First-principles data

polar orthorhombic (Pca21) HfO2 with Sm on 6.25% of the cation sites and compensating vacancies on 1.56% of the O sites, zero stress, single Hf30Sm2O63 SQS cell, homogeneous polarization switching with polar and spacer layers interchanged by r2SCAN meta-GGA (remark: not checked against measurements; another path to the same state is lower) => switching barrier E_b 64.8 meV per formula unit